DFT results

crystal  space group  case  functional  remark  formation energy [eV per atom]  lab value
Sr2TiSnO6  P4/mmm  -  GGA-PBE  -  -2.7  -
GaCo2O3F  Pnma  -  PBE+U  -  -1.8  -
BaCaCd4Sb4  P2/m  -  DFT-LDA  doubtful: it includes the strain energy of another functional's geometry  -0.5  -
B2 lithium fluoride  -  -  SevenNet-0 (machine-learned potential)  -  -2.7  LiF (Fm-3m): formation enthalpy -611.7 kJ/mol, or -3.17 eV/atom (298 K)
Pb3C2Ge  P21  -  PET-MAD-S 1.6 (machine-learned potential)  -  1.1  -
Fe2Cs3F9  P63/mmc  -  PBE+U  -  -2.9  -
Sm2Gd3Si10  P6/mmm  -  PBE+U  -  -0.5  -
LaB12Pb  P4/mmm  -  MACE-MPA-0 (machine-learned potential)  -  -0.2  -
wurtzite ZnO  P63mc  -  PBE+D3(BJ)  doubtful: it includes the strain energy of another functional's geometry  -1.4  formation enthalpy -83.7 kcal/mol (zincite, 298 K)
LiCuS  P-42m  -  PET-OMat-S (machine-learned potential)  -  -0.7  -
4H-carborundum  P63mc  starting from the P63mc structure  GGA-PBE  doubtful: it includes the strain energy of another functional's geometry  -0.2  formation enthalpy -66.6 kJ/mol (4H)
La2I3Br3  P-6  -  PET-MAD-S 1.6 (machine-learned potential)  -  -2.2  -
PbSi4CGe4  R3m  -  r2SCAN+rVV10  doubtful: it includes the strain energy of another functional's geometry  0.4  -
ScBN2  P3m1  -  GGA-PBEsol  -  -0.8  -
AlVC2  P3m1  -  GGA-PBE  doubtful: it includes the strain energy of another functional's geometry  0.1  -
CoRu7  Im-3m  -  GGA-PBE  doubtful: it includes the strain energy of another functional's geometry  0.6  -
InScY6N8  P2/m  -  LAK  doubtful: it includes the strain energy of another functional's geometry  -1.6  -
Mn9B2Ge4  I-42m  -  GGA-PBE  -  -0.2  -
Ge2SbInS5  P3m1  -  r2SCAN+rVV10+SOC  -  -0.4  -
Mn2Co2Fe  I4/mmm  -  MACE-MPA-0 (machine-learned potential)  -  0.0  -
PbSi2N4  I-42d  -  GGA-PBE  -  -0.2  -
MoHfCN  R3m  -  r²SCAN  -  -0.9  -
Hf2BiNaO6  R3  -  r²SCAN  doubtful  -2.9  -
SnTeSe  -  atomically thin sheet  GGA-PBE  -  -0.2  -